Computed values

* LiFe2OF5 (#5): PBE+U energy of the lowest non-altermagnetic order relative to the lowest altermagnetic order 34.2 meV per magnetic atom, average altermagnetic spin splitting 0.038 eV, largest altermagnetic splitting between spin-up and spin-down bands 0.23 eV
* rock-salt yttrium antimonide (#225): derived from the RPA on formation and cohesion (on PBEsol's orbitals) RPA formation energy of the compound per Sb atom -2.66 eV
* RbAlH2 (#63): DFT (r2SCAN) average volume per atom 21.3 Å3/atom
* SrSiB2O6 (#1): G₀W₀@r2SCAN minimum direct G0W0 band gap (r2SCAN starting point) 8.88 eV, minimum direct gap minus fundamental gap from G0W0 on top of r2SCAN 0.13 eV
* K2NaGaAs2 (#72): DFT-PBE density ρ 3.13 g/cc, signed distance to the hull of all other phases (positive above) -55 meV atom⁻¹, crystal binding energy relative to isolated atoms 2.41 eV/atom; vs lab value: density 3.25 g/cm³ (X-ray density)
* CeSi (Pnma): DFT (r2SCAN) density ρ 5.71 g/cc, crystal binding energy relative to isolated atoms 5.06 eV/atom, density of states at the Fermi energy 1.01 per eV per atom; vs lab value: density 5.67 g/cm³ (X-ray density)
* CoAl(BO3)2 (R-3): DFT (r2SCAN) net magnetic moment μ 0.00 Bohr magnetons per atom
* Mn3SnBi2 (P63/mmc): DFT (r2SCAN) heat of formation -0.03 eV/atom
* TbB4 (terbium tetraboride) (#127), no spin: DFT-PBE density ρ 6.57 g/cc, density of states at the Fermi energy 0.10 per eV per atom; vs lab value: TbB4 (P4/mbm): density 6.576 g/cm³ (X-ray density)
* WNiP2 (#194): DFT (r2SCAN) heat of formation -0.51 eV/atom
* Na2LiNi3O6 (#2): r2SCAN+U heat of formation -1.39 eV/atom
* LiF·H2O (P2): r2SCAN+rVV10 average volume per atom 7.6 Å3/atom
* Cs7V2I5Br6 (#12): r2SCAN+U heat of formation -1.66 eV/atom
* KGe2N3 (C2/c): DFT (r2SCAN) density ρ 4.55 g/cc, signed distance to the hull of all other phases (positive above) -110 meV atom⁻¹, crystal binding energy relative to isolated atoms 4.14 eV/atom
* CuSbCl (#164): r2SCAN+rVV10 net magnetic moment μ 0.00 Bohr magnetons per atom
* arsenolite (arsenic trioxide): HSE06+D3 calculated band-gap energy 5.42 eV; vs lab value: band gap 4.0 eV (senarmontite type)
* KV3O5 (#2): r2SCAN+U density ρ 4.19 g/cc
* Y2MnTiO6 (P21/c): r2SCAN+U average volume per atom 11.7 Å3/atom
* Rb2Sn2O5 (#12): r2SCAN+rVV10 G-modulus 23.4 GPa, E-modulus 61.9 GPa
* PrIrCuGe2 (#129): DFT-PBE heat of formation -0.63 eV/atom
* MgCr2SiO6 (P-1): r2SCAN+U density ρ 4.21 g/cc, signed distance to the hull of all other phases (positive above) 107 meV atom⁻¹
* Fe2VAl (#139): DFT (r2SCAN) heat of formation -0.24 eV/atom
* ordered GeTe0.25Se0.75 (#6): r2SCAN+rVV10 heat of formation -0.16 eV/atom
* VOF (Pmmn): r2SCAN+rVV10 lowest energy among non-FM spin configurations, referenced to FM -4 meV per magnetic atom